When Sc replacing Hf paired with Ta replacing Hf (Sc_Hf–Ta_Hf) in o-HfO2 (Pca21) (charge -1, spin 1/2, about C1 symmetry, nucleus: Hf with 7 O at 2.01 to 2.25 Å, 3.9 Å from the atom with the most spin) is calculated with HSE06 hybrid DFT (remark: hardly checked against measurements for such a metal; the electron may be partly the host's own; the isotropic part lacks core polarization), the ¹⁷⁷Hf A-tensor eigenvalue of smallest magnitude is 7.01 MHz, the ¹⁷⁷Hf A-tensor eigenvalue of intermediate magnitude is 7.10 MHz and the ¹⁷⁷Hf principal hyperfine coupling constant (largest in magnitude) is 8.65 MHz.